| crystal | symmetry | case | functional | remark | result |
|---|---|---|---|---|---|
| triclinic Mg3Y2CuAu | P1 | - | hybrid DFT (HSE06) | doubtful: it includes the strain energy of another functional's geometry | energy of formation -0.34 eV/atom |
| trigonal Sc2In3YN6 | P3m1 | - | SCAN | doubtful: it includes the strain energy of another functional's geometry | energy of formation -1.01 eV/atom |
| trigonal CaBePH | P3m1 | - | hybrid DFT (HSE06) | - | elastic constant C33 112.2 GPa; elastic constant C44 60.52 GPa; Poisson's ratio (Hill average) 0.176; longitudinal speed of sound in a polycrystal 7.917 km/s; transverse speed of sound in a polycrystal 4.966 km/s; elastic Debye temperature 683.7 K |
| rhombohedral CdIn4P4S | R3m | -1% biaxial strain in the (0001) plane | DFT (r2SCAN) | - | calculated smallest direct gap 0.936 eV |